Computed values

[PET-OMat, on slabs that it relaxed and DFT didn't] CaSn2Cl6 (P42/mnm), face: (0 0 1): ⟨γ⟩_Wulff (MLIP-only slab relaxation) = 0.14 J/m^2, Wulff area fraction of the predominant crystal form, from slabs optimized solely with a machine-learned interatomic potential = 35 %, flatness of the equilibrium crystal shape from slabs relaxed only with a machine-learned interatomic potential = 1, Wulff shape elongation (slabs relaxed with an MLIP only) = 1.02, ECS sphericity from surface slabs optimised with an ML potential alone = 0.96, {001} area fraction of the Wulff shape (slabs relaxed by MLIP only) = 2 %
[PET-OMat, on slabs that it relaxed and DFT didn't] NaLa5S8 (sodium lanthanum sulfide) (I-4), face: (0 0 1): ⟨γ⟩_Wulff (MLIP-only slab relaxation) = 0.58 J/m^2, Wulff area fraction of the predominant crystal form, from slabs optimized solely with a machine-learned interatomic potential = 33 %, flatness of the equilibrium crystal shape from slabs relaxed only with a machine-learned interatomic potential = 1, Wulff shape elongation (slabs relaxed with an MLIP only) = 1.11, ECS sphericity from surface slabs optimised with an ML potential alone = 0.96, {001} area fraction of the Wulff shape (slabs relaxed by MLIP only) = 4 %